DFT results

Task: estimate the HSE06 result for a N interstitial defect in rhombohedral LaAlO3 (R-3c, rhombohedral) (remark: a lower state may be missing; the guest may have taken a host atom's site; a further charge may be stable; this method missed its lab check).
Answer: lowest stable defect charge state -3 e

Q: What does HSE06 give for interstitial Mg in InAlP2 (P-4m2) (remark: a further charge may be stable; a lower state may be missing; the guest may have taken a host atom's site; this method missed its lab check)?
A: The lowest stable defect charge state is 0.00 e.